At the r2SCAN+D3(BJ) level, a (100) slab of orthorhombic Si₄C₃Ge in Pmn2₁, no. 31 (8.0 Å film) shows a surface energy of 1.70 J/m2. According to GGA-PBEsol, a (101) slab of tetragonal CaCo₂Sb₂ in I4/mmm, no. 139 (11.8 Å film) (remark: doubtful) has a surface energy of 1.12 J/m2.